DFT results

rev-vdW-DF2 gives the reaction Al(N(CH3)2)2(Cp)* → Al(N(CH3)2)2* + (Cp)* on Al-terminated γ-TiAl(110) an Al–C distance in the transition state, breaking bond of 2.58 Å, a modulus of the imaginary harmonic frequency of the transition structure on a rigid slab of 79 cm⁻¹, a Bader charge on the adsorbate in the transition state (net) of -1.31 e and a ZPE correction to the forward barrier of -0.05 eV. rev-vdW-DF2 predicts that the reaction Al(CH3)2Cl* → Al(CH3)Cl* + CH3* on Al-terminated Al3Ta(110) (remark: the saddle has no imaginary mode on a rigid slab) has an Al–C distance in the transition state, breaking bond of 3.65 Å, a Bader charge on the adsorbate in the transition state (net) of -1.18 e and a ZPE correction to the forward barrier of -0.04 eV. rev-vdW-DF2 predicts that the reaction Al(CH3CH(CH2)CH3)2(iPr-amd)* → Al(CH3CH(CH2)CH3)(iPr-amd)* + CH3CH(CH2)CH3* on Al/Ni-terminated NiAl(110) (iPr-amd: N,N'-diisopropylacetamidinate) has an Al–C distance in the transition state, breaking bond of 2.76 Å, a modulus of the imaginary harmonic frequency of the transition structure on a rigid slab of 61 cm⁻¹, a Bader charge on the adsorbate in the transition state (net) of -0.17 e and a ZPE correction to the forward barrier of 0.01 eV. rev-vdW-DF2 gives the reaction Al(CH3CH(CH2)CH3)(CH3CH(CH3)O)* → Al(CH3CH(CH3)O)* + CH3CH(CH2)CH3* on Al-terminated Al3Ti(110) an Al–C distance in the transition state, breaking bond of 2.96 Å, a modulus of the imaginary harmonic frequency of the transition structure on a rigid slab of 39 cm⁻¹, a Bader charge on the adsorbate in the transition state (net) of -1.17 e and a ZPE correction to the forward barrier of -0.05 eV. rev-vdW-DF2 predicts that the loss of CH3 from AlH(CH3)2* to give AlH(CH3)* + CH3* on Al-terminated θ-CuAl2(001) already covered by 6.8 CH3 per nm² (surface cell area 1.46 nm²) (remark: the saddle has no imaginary mode on a rigid slab; the surface itself rearranges; the layer rearranges into a higher form than its reference, and a lower one may exist) has an Al–C distance in the transition state, breaking bond of 3.30 Å and a ZPE correction to the forward barrier of 0.00 eV. rev-vdW-DF2 gives the surface reaction Al(C2H5)(ads) + H(ads) → Al(ads) + C2H6(ads) on Al/Co-terminated CoAl(110) an Al–C distance in the transition state, breaking bond of 2.18 Å, a C-H bond length in the transition state (forming bond) of 1.46 Å, a modulus of the imaginary harmonic frequency of the transition structure on a rigid slab of 1258 cm⁻¹, a Bader charge on the adsorbate in the transition state (net) of 0.78 e and a ZPE correction to the forward barrier of -0.02 eV.